Task: estimate the r2SCAN result for a Cl interstitial defect (Clᵢ) in Gd₂SrO₄ (#62).
Answer: change in total magnetic moment of the cell on adding one Cl atom 1 μ_B

Task: estimate the r2SCAN result for a Cl interstitial defect (Clᵢ) in Ta₂HfN (#129).
Answer: change in total magnetic moment of the cell on adding one Cl atom 0.00 μ_B

Task: estimate the r2SCAN result for a Cl interstitial defect (Clᵢ) in Zr₅O₂N (#15).
Answer: change in total magnetic moment of the cell on adding one Cl atom 0.00 μ_B

Q: What does r2SCAN give for interstitial Cl in Hf2CN (R-3m)?
A: The change in total magnetic moment of the cell on adding one Cl atom is 0.00 μ_B.